We ran HSE on a defect pair of Ti replacing Si and Sc replacing Si in 4H-SiC in P6_3mc, #186 (4H polytype, charge 0, spin 1/2, on the quasi-cubic site of Si and the quasi-cubic site of Si, about C1 symmetry, nucleus: C with 4 Si at 1.87 to 1.90 Å, 2.8 Å from the atom with the most spin, the higher in isotropic coupling's size of 2 such) and found that its ¹³C hyperfine A-tensor eigenvalue closest to zero is 7.73 MHz, its intermediate-magnitude principal value of the ¹³C hyperfine tensor is 7.87 MHz, its largest-magnitude principal component of the carbon-13 HFC tensor is 31.7 MHz and its core-polarization contribution to the ¹³C isotropic hyperfine coupling constant is -8.59 MHz.
We ran HSE on Zn at a substitutional site in diamond (C) (charge 0, spin 1, about C2v symmetry, nucleus: C with 4 C at 1.53 to 1.55 Å, 2.34 Å from the atom with the most spin, mean of 6 alike) and found that its ¹³C hyperfine A-tensor eigenvalue closest to zero is 10.7 MHz, its intermediate-magnitude principal value of the ¹³C hyperfine tensor is 10.9 MHz, its largest-magnitude principal component of the carbon-13 HFC tensor is 18.8 MHz and its core-polarization contribution to the ¹³C isotropic hyperfine coupling constant is -2.56 MHz.